Compound & Space group & Method & Surface energy γ [J m-2] \\
\hline
hexagonal Ti$_3$V$_2$Si$_3$(0001) surface & P6$_3$/mcm, hexagonal & r2SCAN & 2.34 \\
monoclinic RhSiAsP(001) surface & P2$_1$, monoclinic & r2SCAN & 1.14 \\
orthorhombic Zr$_4$ON$_3$(130) surface & Cmmm, orthorhombic & r2SCAN & 1.91 \\
trigonal ErCuZn$_2$O$_4$(11$\bar{2}$1) surface & P$\bar{3}$m1, trigonal & r2SCAN & 1.16 \\